{"formula": "Sc₄TaRu₅(105) surface", "sg": "P4/mmm", "xc": "r2SCAN+rVV10", "surface energy [J/m2]": 2.5}
{"formula": "Zn₃TeSe₂", "sg": "Cc", "case": "Zn-site Tl", "xc": "the study of a defect (r2SCAN+rVV10, along one configuration coordinate)", "width of the defect's emission band at half its height, at 300 K [eV]": 0.34, "defect's Huang-Rhys factor": 21.5}
{"formula": "cubic antiperovskite Ba3SbN", "sg": "Pm-3m", "case": "(110) surface", "xc": "r2SCAN meta-GGA", "remark": "may be polar", "surface energy [J/m2]": 0.9}
{"formula": "Zn₄Ta₂O₉", "sg": "P3̄c1", "case": "Zn-site In", "xc": "the study of a defect (r2SCAN, against HSE06's band edges, with one trapped carrier's self-interaction removed)", "defect's formation energy in mid-gap, under the growth that favours it [eV]": -0.45}
{"formula": "epsilon-dititanium nitride", "sg": "P4₂/mnm", "xc": "r2SCAN+rVV10", "magnetic moment [μB/atom]": 0.0}
{"formula": "Cu₂MgGeSe₄(001) surface", "sg": "I4̄2m", "xc": "HSE06, as a correction to r2SCAN+rVV10", "ionisation energy by HSE06 at the most stable face [eV]": 5.41, "electron affinity by HSE06 [eV]": 3.97}
{"formula": "AuCu3-type ScGa₃", "xc": "DFT-LDA", "bulk modulus [GPa]": 91}
{"formula": "Si₂₄TeSe₄₇(011̄) surface", "sg": "P1", "xc": "r2SCAN+rVV10", "surface energy [J/m2]": 0.1}
{"formula": "CaNbN2", "sg": "R-3m", "case": "neutral N vacancy", "xc": "r2SCAN meta-GGA", "change of the net moment by a vacancy [μB]": 0.00}
{"formula": "Cs2AgNbS4", "sg": "Fddd", "case": "(001) surface", "xc": "r2SCAN+rVV10", "ionization potential [eV]": 4.7}
{"formula": "Zr3SnO8", "sg": "P1", "xc": "r2SCAN meta-GGA", "volume [Å³/atom]": 12}
{"formula": "Ta2VO6", "sg": "P42/mnm", "xc": "DFT (PBEsol)", "calculated least direct gap [eV]": 0.23}
{"formula": "Ni2TiGe", "sg": "Fm-3m", "case": "(110) surface", "xc": "RPBE", "adsorption energy of N by RPBE [eV]": -1.84}
{"formula": "ZnNi₂O₃(O₂)", "sg": "C2/m", "xc": "r2SCAN meta-GGA", "shear modulus [GPa]": 31, "Young's modulus [GPa]": 84}
{"formula": "hcp Hf", "sg": "P63/mmc", "case": "(20-21) surface", "experiment": "Hf (P63/mmc): work function = 3.65 eV (polycrystal, preferred literature value)", "xc": "r2SCAN meta-GGA", "work function [eV]": 3.9}
{"formula": "Mn3Al4", "sg": "Immm", "xc": "r2SCAN, from the Fermi surface", "mean plasma frequency [eV]": 3.12}